Computed values

| Formula | Symmetry | Case | Functional | Remark | Calculated occupied-unoccupied gap [eV] |
|---|---|---|---|---|---|
| In2Ga2Se3Te | P3m1 | germanium at the gallium position (site 1 of 2), ε_biaxial = -3%, strain plane (0001) in the ordered-cell basis, Ge doping level 12.5% | DFT (r2SCAN) | doubtful: the moment doesn't fit the electron count, so bands are partly filled on this k-mesh | 0.000 |
| Al6As5Sb | P3m1 | neutral vacancy on the aluminum sublattice (site 4 of 6), 36 atoms per supercell | hybrid DFT (HSE06) | doubtful: the step to a band edge, which was taken from another method's bands, may not hold here | 0.000 |